Simulation summary

Within RPBE, Co segregated to the Σ7 (21-30)[0001] symmetric tilt GB in hexagonal close-packed Ru (1.64 solute atoms per nm²) (remark: the same calculation in r2SCAN missed its lab check) is found to have a solute segregation energy from its most stable site in bulk Ru to the most favourable segregation site (negative for exothermic segregation) of -0.42 eV.